Simulation summary

According to r2SCAN, BaAuSn(1 0 0) surface [Imm2, orthorhombic] (4.9 Å film) has an E_surf of 0.62 J/m2.

According to HSE06, TaSn₂(112̄0) surface [P6₂22, hexagonal] (3.6 Å film) has an electronic density of states near the Fermi level (within about 0.2 eV) of 0.334 states/eV per atom.

At the r2SCAN level, the (100) surface of Ba3Pd7In2 [C2/m] (4.7 Å film) shows a computed band gap of 0.00 eV.

According to PBEsol, a neutral Ti monovacancy in TiNb₂Pt [P4₂/mmc, tetragonal] (32-atom cell, from the pure elements) has a formation enthalpy of 3.14 eV.

At the rVV10 level, Hf₃TaS₂Se₆ [P2/m, monoclinic] shows an electronic density of states near the Fermi level (within about 0.4 eV) of 0.322 states/eV per atom.

According to HSEsol, ZrV4IrGa2 [I4/mmm] has an electronic density of states near the Fermi level (within about 0.4 eV) of 0.686 states/eV per atom.

According to HSE06, Fr₂Tl₃I₅(0 1 0) surface [C2/m, monoclinic] (7.6 Å film) has a computed smallest direct gap of 3.317 eV.

At the r2SCAN+D4+SOC level, neutral Ga on the As site in Ga₄N₃As [Pm, monoclinic] (32-atom cell, from the pure elements) (remark: doubtful: it includes the strain energy of another functional's geometry) shows a formation enthalpy of 0.84 eV.

According to MACE-MPA-0 (machine-learned potential), TaNb₂W₁₃ [Amm2, orthorhombic] has a mean atomic volume of 16.4 Å³ per atom.

According to PBEsol, Ba₄GeP [P4/mmm, tetragonal] (remark: doubtful: the average over energy may be far from the value at the Fermi level itself, and can even change the other way) has an electronic density of states near the Fermi level (within about 0.4 eV) of 0.641 states/eV per atom.

According to BEEF-vdW, AgBS₂ [C2/c, monoclinic] has an average electron effective mass of 0.82 mₑ.

According to HSE06, an ultrathin sheet of HfSnSSe₃ has a cell parameter a of 6.510 Å, a b-axis lattice constant of 7.634 Å and a geometric thickness (center to center of the outermost atoms) of 3.092 Å.

According to optB88-vdW, substitutional P on the S site (site 1 of 3) in PtTa₂S₆ [C2/m, monoclinic] (1 in 18) has an electronic density of states near the Fermi level (within about 0.4 eV) of 0.181 states/eV per atom.

At the PET-OMat-S (machine-learned potential) level, Sr₄MnRe₃Si₄ [I4̄2m, tetragonal] (remark: not the ground state) shows an enthalpy of formation of -0.24 eV/atom.

According to r2SCAN, substitutional Os on the Ru site in RuSn₂ [I4/mcm, tetragonal] (12.5% Os) has an electronic density of states near the Fermi level (within about 0.4 eV) of 0.615 states/eV per atom.

According to v2-sregTM, Mn₂FeAl₃ [P4/mmm, tetragonal] has a total magnetic moment per atom of 0.71 Bohr magnetons per atom.